According to PBE, the (101) surface of Zr2Al (I4/mcm) (16.9 Å film) has an average distance from each atom to its closest neighbor of 2.827 Å, a slab thickness d between the centres of the outermost atoms of 15.21 Å and a separation of the closest pair of atoms of 2.675 Å.
According to PBE+D3(BJ), a sheet of NdLaBr4 (C2/m) (1 layer) has an average distance from each atom to its closest neighbor of 3.139 Å, a vertical distance between the top and bottom atoms of 3.485 Å, a lattice parameter along the a axis of 3.678 Å and a lattice parameter b of 7.430 Å.
According to PBE, the (11-20) surface of InGaN2 (R3m) (10.2 Å film) has an average distance from each atom to its closest neighbor of 1.980 Å, a slab thickness d between the centres of the outermost atoms of 8.904 Å and a separation of the closest pair of atoms of 1.878 Å.
According to rev-vdW-DF2, a sheet of α-SnSe (Pnma) (3 layers) has an average distance from each atom to its closest neighbor of 2.758 Å, a vertical distance between the top and bottom atoms of 14.58 Å and a mean interlayer distance of 5.822 Å.
At the PBE level, the CoNiGeSi (100) surface (P21) (4.6 Å thick film) shows an average distance from each atom to its closest neighbor of 2.359 Å, a slab thickness d between the centres of the outermost atoms of 3.148 Å and a separation of the closest pair of atoms of 2.300 Å.
According to PBE, the kagome FeGe (10-10) surface (5.7 Å thick film) has an average distance from each atom to its closest neighbor of 2.421 Å, a slab thickness d between the centres of the outermost atoms of 4.351 Å and a separation of the closest pair of atoms of 2.386 Å.
According to PBEsol, the alpha-cristobalite SiO2 (100) surface (5.0 Å thick film) has an average distance from each atom to its closest neighbor of 1.632 Å, a slab thickness d between the centres of the outermost atoms of 2.129 Å and a separation of the closest pair of atoms of 1.618 Å.
According to LDA, the AlB3P2As2 (11-20) surface (R3m) (6.8 Å thick film) has an average distance from each atom to its closest neighbor of 1.984 Å, a slab thickness d between the centres of the outermost atoms of 6.290 Å and a separation of the closest pair of atoms of 1.878 Å.
At the PBEsol level, the (10-10) surface of Co2NiSi6 (P-3m1) (9.8 Å film) shows an average distance from each atom to its closest neighbor of 2.276 Å, a slab thickness d between the centres of the outermost atoms of 8.613 Å and a separation of the closest pair of atoms of 2.249 Å.
At the PBE level, the In2AlAsSb2 (11-20) surface (P3m1) (9.0 Å thick film) shows an average distance from each atom to its closest neighbor of 2.664 Å, a slab thickness d between the centres of the outermost atoms of 7.760 Å and a separation of the closest pair of atoms of 2.442 Å.
According to PBE, a (001)-oriented film of MgS (approximately 10 Å thick, with Ca on the outermost Mg sites) has an average distance from each atom to its closest neighbor of 2.614 Å, a vertical distance between the top and bottom atoms of 8.251 Å and a nearest-neighbor distance between a substituted site and the rest of the film of 2.614 Å.
According to PBEsol, the scheelite HfGeO4 (001) surface (10.4 Å thick film) has an average distance from each atom to its closest neighbor of 1.832 Å, a slab thickness d between the centres of the outermost atoms of 9.619 Å and a separation of the closest pair of atoms of 1.778 Å.
According to PBE+D3(BJ), a sheet of LiSbSe2 (P4/nmm) (1 layer) has an average distance from each atom to its closest neighbor of 2.668 Å, a vertical distance between the top and bottom atoms of 8.641 Å and a lattice parameter along the a axis of 3.981 Å.
At the PBEsol level, the (11-20) surface of InAlO3 (R3m) (6.5 Å film) shows an average distance from each atom to its closest neighbor of 1.878 Å, a slab thickness d between the centres of the outermost atoms of 6.321 Å and a separation of the closest pair of atoms of 1.726 Å.
According to PBE, the ordered ZnS0.5Se0.5 (10-10) surface (P63mc) (3.4 Å thick film) has an average distance from each atom to its closest neighbor of 2.295 Å, a slab thickness d between the centres of the outermost atoms of 2.942 Å and a separation of the closest pair of atoms of 2.258 Å.
According to PBE+D3(BJ), a freestanding sheet of edgarbaileyite (Hg6Si2O7) (1 monolayer) has an average distance from each atom to its closest neighbor of 1.828 Å, a vertical distance between the top and bottom atoms of 4.373 Å, a lattice parameter along the a axis of 5.569 Å and a lattice parameter b of 9.802 Å.
According to r2SCAN+D3(BJ), a sheet of 1T-HfS2 (P-3m1) (3 layers) has an average distance from each atom to its closest neighbor of 2.535 Å, a vertical distance between the top and bottom atoms of 14.63 Å and a mean interlayer distance of 5.881 Å.
According to PBE, the AgCuSn (001) surface (I4/mmm) (12.8 Å thick film) has an average distance from each atom to its closest neighbor of 2.738 Å, a slab thickness d between the centres of the outermost atoms of 10.16 Å and a separation of the closest pair of atoms of 2.699 Å.
According to PBE, the NiCuAl (010) surface (Imm2) (6.6 Å thick film) has an average distance from each atom to its closest neighbor of 2.461 Å, a slab thickness d between the centres of the outermost atoms of 4.823 Å and a separation of the closest pair of atoms of 2.424 Å.
At the PBE+D3(BJ) level, a sheet of CuSnO2 (P4mm) (5 layers) shows an average distance from each atom to its closest neighbor of 2.035 Å, a vertical distance between the top and bottom atoms of 17.66 Å and a mean interlayer distance of 4.037 Å.
At the PBEsol level, the body-centered cubic Ta (001) surface (14.8 Å thick film) shows an average distance from each atom to its closest neighbor of 2.788 Å, a slab thickness d between the centres of the outermost atoms of 12.79 Å and a separation of the closest pair of atoms of 2.731 Å.
According to PBE, the (11-20) face of silver subfluoride (Ag2F) (4.6 Å thick film) has an average distance from each atom to its closest neighbor of 2.442 Å, a slab thickness d between the centres of the outermost atoms of 3.175 Å and a separation of the closest pair of atoms of 2.389 Å.
At the LDA level, the ScNbCo2Sb2 (11-20) surface (R3m) (8.3 Å thick film) shows an average distance from each atom to its closest neighbor of 2.434 Å, a slab thickness d between the centres of the outermost atoms of 6.659 Å and a separation of the closest pair of atoms of 2.309 Å.
At the PBE level, the B27 TiSi (100) surface (16.3 Å thick film) shows an average distance from each atom to its closest neighbor of 2.472 Å, a slab thickness d between the centres of the outermost atoms of 14.69 Å and a separation of the closest pair of atoms of 2.381 Å.